We ran DFT-r2SCAN on Ga2 Mg1 O6 Sn1 (No. 2) and found that its D_calc is 5.50 g/cm³ and its E_coh per atom is 4.98 eV/atom.